Ba2PbSnO6 [No. 12] | r²SCAN | formation energy from the elements: -2.18 eV atom⁻¹
PbZn4S4Te [No. 160] | PBEsol | formation energy from the elements: -0.56 eV atom⁻¹